DFT results

Pt5Zn3 (space group Cmmm) by r2SCAN => bulk modulus 214 GPa
Mo3Fe3C (space group Fd-3m) by r2SCAN => bulk modulus 228 GPa